Computed values

DFT-r2SCAN run on AsOF (Cc) finished: hole mass (harmonic mean over directions) = 1.692 m_e
r²SCAN0 run on Ga4AlAs3Sb2 (Imm2), +1.5% equibiaxial strain in (100) finished: calculated band gap = 1.48 eV
WC run on HfSnGe2O8 (C2/m) finished: calculated band gap = 1.84 eV
PET-OMat-S (machine-learned potential) run on Ba4AgAu2Bi (R-3m) (remark: without LO-TO splitting) finished: highest zone-center phonon frequency = 86 cm⁻¹
HSE06+BSE run on Zr3GeO8 (I-42m), at p = 3 GPa finished: binding energy of the lowest direct exciton = 0.559 eV, energy of the lowest bright exciton = 5.600 eV, refractive index at 589 nm with excitons = 2.230
rVV10 run on NbTiMoS6 (P3m1), +1% biaxial strain in the (0001) plane finished: energy relative to the unstrained cell = 2.639 meV/atom, mean in-plane stress, positive in tension = 2.153 GPa
MACE-MPA-0 (machine-learned potential) run on FeCo2Al3 (I4/mmm), I4/mmm chemical order, 67% hetero-pairs finished: shear modulus (Hill average) = 122.3 GPa, Young's modulus (Hill average) = 300.6 GPa, highest zone-centre vibration of the computed cell = 378.9 cm⁻¹, energy relative to the P4/mmm order = -3.309 meV/atom, Poisson's ratio (Hill average) = 0.229, longitudinal speed of sound in a polycrystal = 7.559 km/s
DFT-HSE06 run on MgZnNa4Si2Se8 (Amm2), at p = 2 GPa finished: lattice constant a = 7.826 Å, lattice constant b = 7.823 Å, lattice constant c = 13.36 Å, density = 3.531 g/cm³, mean distance to the nearest neighbour = 2.419 Å, shortest distance from Mg to its first shell of neighbours = 2.557 Å
SG4 run on La2Mg6SiGe (Amm2) finished: density of states within about 0.2 eV of the Fermi level = 0.451 states/eV per atom
SCAN0 run on C24H28N2O4 (C2/c), at p = 3 GPa finished: calculated smallest direct gap = 2.896 eV
DFT-PBEsol run on W2RuCo3 (R-3m) (remark: doubtful: two programs disagree under PBEsol) finished: extinction coefficient at 589 nm = 4.503, extinction coefficient at 193 nm = 2.621
DFT-r2SCAN run on Ni2Cu3Pt3Al2 (Pm) finished: volume = 13.2 Å³ per atom
DFT-PBEsol run on Mn6Fe3Co2Ni (Cm), Cm chemical order, 33% hetero-pairs finished: volume = 10.1 Å³ per atom
DFT-HSE06 run on C54 RuAl2, +3.6% uniaxial strain parallel to [010] finished: longest distance from Ru to its first shell of neighbours = 2.727 Å, mean transverse strain = -0.579 %
DFT-r2SCAN run on Ga7P3As4 (R3m) finished: formation energy = -0.48 eV per atom
DFT-r2SCAN run on Pb4Hg3S6Se (R3m) finished: hole mass (harmonic mean over directions) = 0.288 m_e